[rSCAN] tetragonal B2 S4 Sr1 [I4/m] (remark: doubtful: it includes the strain energy of another functional's geometry): energy difference ΔE with respect to the R-3 phase = 53.89 meV atom⁻¹